At the hybrid DFT (HSE06) level, ZnGaAsS in R3m ((0001) in-plane biaxial strain of -1.6%) shows an average volume per atom of 21.1 A^3/atom. According to PET-OMat-S (machine-learned potential), Cd$_{2}$Mg$_{5}$S$_{7}$ in R3m has an average volume per atom of 24.0 A^3/atom.